{"compound": "tetragonal O6Ta2Zn", "space_group": "P4_2/mnm", "method": "r²SCAN", "percent change of axes for 1 percent of volume (a)": 0.39, "percent change of axes for 1 percent of volume (c)": 0.21}
{"compound": "rhombohedral BaF6Ge", "space_group": "R-3m", "method": "r²SCAN", "percent change of axes for 1 percent of volume (a)": 0.35, "percent change of axes for 1 percent of volume (c)": 0.31}
{"compound": "VOF3", "space_group": "P21/c", "method": "r2SCAN+rVV10", "percent change of axes for 1 percent of volume (a)": 0.28, "percent change of axes for 1 percent of volume (b)": 0.13, "percent change of axes for 1 percent of volume (c)": 0.61}
{"compound": "hexagonal AlC3Nb4", "space_group": "P6_3/mmc", "method": "r²SCAN", "percent change of axes for 1 percent of volume (a)": 0.30, "percent change of axes for 1 percent of volume (c)": 0.40}
{"compound": "Nb5Si3", "space_group": "P63/mcm", "method": "r²SCAN", "percent change of axes for 1 percent of volume (a)": 0.32, "percent change of axes for 1 percent of volume (c)": 0.36}
{"compound": "tetragonal BeCd3Te4", "space_group": "I-42m", "method": "r2SCAN+rVV10", "percent change of axes for 1 percent of volume (a)": 0.33, "percent change of axes for 1 percent of volume (c)": 0.34}
{"compound": "tetragonal Ag3AlGa2Se6", "space_group": "I-4", "method": "r²SCAN", "percent change of axes for 1 percent of volume (a)": 0.28, "percent change of axes for 1 percent of volume (c)": 0.44}
{"compound": "orthorhombic CuMg3O4", "space_group": "Cmmm", "method": "r²SCAN", "percent change of axes for 1 percent of volume (a)": 0.40, "percent change of axes for 1 percent of volume (b)": 0.23, "percent change of axes for 1 percent of volume (c)": 0.38}